Q: What does r2SCAN ΔSCF on r2SCAN+rVV10 geometries give for a surface In atom (bonded to 5 O; 1.3 Å below the adsorbate-free surface's top heavy atom) beside reacted SiMe3Cl (split into C3H9Si (on O) and Cl (on In)) on surface-hydroxylated bixbyite-structured In2O3(111) bearing 3.4 bridge-bonded OH per nm² (coverage 0.56 per nm²) (remark: its lab check passed, but had no case like this; other products may be lower)?
A: The core-level In 3d5/2 binding-energy shift (relative to the substrate's own line) is 0.26 eV, the initial-state part of the In 3d5/2 shift (relative to the substrate's own line) is 0.18 eV and the final-state (screening) part of the In 3d5/2 shift (relative to the substrate's own line) is 0.08 eV.